Simulation summary

Q: What does HSE06 on r2SCAN geometries give for an O atom (bonded to 1 In, 1 Ga and 1 Zn; 2.97 Å from the defect) at an O vacancy holding one H (charge -1; as H on metal; the missing O was bonded to 3 In and 1 Zn; nearest metals In at 2.1 Å, Zn at 2.3 Å, In at 2.5 Å, In at 2.8 Å and Ga at 3.0 Å) in non-crystalline InGaZnO₄ (remark: such values missed their lab check; a learned potential made the glass; it may ionize in a larger cell; metals trap two of the electrons, and in HSE06 such forms are almost never as stable as charge +1; includes a lasting rearrangement of the glass)?
A: The ¹⁷O QCC (C_Q) is 4.30 MHz.